Ga7P3As2Sb2 (R3m), +1.2% shear, axes [11-20] and [0001] by HISS → calculated minimum direct band gap 0.684 eV, strain energy per atom 0.473 meV atom⁻¹, shear stress σ_s 0.547 GPa
KCd2AlSe4 (I-4), at 2 GPa by DSH → calculated minimum direct band gap 2.778 eV
GaCl2I (P-1), 0.5 GPa by DFT-LDA → calculated minimum direct band gap 3.123 eV
CdCN2 (I-42d) by HSE06 hybrid DFT → calculated minimum direct band gap 4.131 eV
GeS2 (Pnnm) by HSE06 hybrid DFT → calculated minimum direct band gap 1.281 eV
MgBi2HfO6 (R3) by r2SCAN+D3(BJ)-ATM → calculated minimum direct band gap 3.657 eV
KNaBa2Br6 (R3), -0.75% biaxial strain in the (0001) plane by evGW@r2SCAN → calculated minimum direct band gap 7.667 eV
Cd3PFI2 (Pm) by DSH → calculated minimum direct band gap 2.308 eV
Hg3ZnS4 (I-42m) by HSE06 hybrid DFT → calculated minimum direct band gap 0.994 eV
TiRuAl2 (F-43m) by WC → calculated minimum direct band gap 0.470 eV
SnSiO4 (Cmmm), uniaxially strained by +2% along [001], zero transverse strain by RS-DDH → calculated minimum direct band gap 4.465 eV
NaBiSTe (R3m) by TASK → calculated minimum direct band gap 2.493 eV